Computed values

| Compound | Symmetry | Case | experiment | Method | Remark | Calculated electronic band gap [eV] |
|---|---|---|---|---|---|---|
| Nb2TaGeO8 | Pmm2 | - | - | DFT (PBE) | - | 0.00 |
| Ga3AlAs3Bi | Amm2 | - | - | r2SCAN meta-GGA | - | 0.00 |
| TaNbP2 | Imm2 | +3% shear strain between [010] and [001] | - | DFT (PBE) | - | 0.00 |
| LaScTa2S8 | Cm | - | - | HSE06+D3(BJ) | - | 1.49 |
| Sb2S | P4/nmm | - | - | r2SCAN+rVV10 | - | 0.00 |
| In3Ga2Al3P8 | Cm | -1.5% biaxial strain in the (001) plane | - | PBE0@PBE | - | 2.56 |
| TiSiO4 | F-43m | - | - | GW (G₀W₀@PBE) | - | 7.12 |
| ordered CdS0.25Se0.5Te0.25 | P3m1 | (0001) in-plane biaxial strain of -1% | - | HSE06 hybrid DFT | - | 0.58 |
| PtZnF6 | R-3 | uniaxial [11-20] strain of -0.5% | - | HSE06@PBE | - | 4.34 |
| InGa2BN4 | P3m1 | at 12 GPa | - | PBE0@PBE | - | 2.90 |
| cubic RbGeBr3 | - | - | RbGeBr3 (perovskite): band gap 2.74 eV | DFT (PBEsol) | - | 0.22 |
| CsCd13 | Fm-3c | - | - | PW91 | - | 0.00 |
| NbSi6C5Ge2 | R3m | - | - | GFN1-xTB (tight binding) | - | 0.00 |
| Nb3Mo3PtAl | Pmm2 | -2.25% biaxial strain in the (100) plane | - | DFT (PBE) | - | 0.00 |
| Nb3Mg | Pm-3n | (001) in-plane biaxial strain of +1% | - | DFT (PBEsol) | - | 0.00 |
| B2NAs | P-4m2 | - | - | HSE03 | - | 0.48 |
| Tl3As5O9 | P31m | - | - | mBJ | - | 4.05 |
| ordered Ga0.5Al0.5N | P3m1 | uniaxial [0001] strain of +2% | - | GW (G₀W₀@PBE) | - | 4.08 |
| SnS | P63/mmc | - | SnS (orthorhombic, Pnma): band gap 1.08 eV (single crystal, 300 K, indirect, optical absorption) | LDA (VWN) | - | 0.00 |
| CsPt2Se3 | R-3m | - | - | DFT (PBEsol) | - | 1.00 |
| SnNiRuSi | Pmn21 | (100) in-plane biaxial strain of +2.4% | - | DFT-LDA | - | 0.00 |
| Hg2ZnTe3 | C2 | -0.5% uniaxial strain along [100] | - | HSE06 hybrid DFT | - | 1.25 |
| In2GaAlP4 | R3m | at 1 GPa | Al0.25Ga0.25In0.5P (alloy, F-43m) at ambient pressure: band gap 2.25 eV (disordered alloy, at direct-indirect crossover composition) | r2SCANh | - | 1.82 |
| Pb3S2Se | P-3m1 | -3% biaxial strain in the (0001) plane | - | HSE06 hybrid DFT | doubtful: the gap is so narrow that the bands may be crossed or inverted | 0.11 |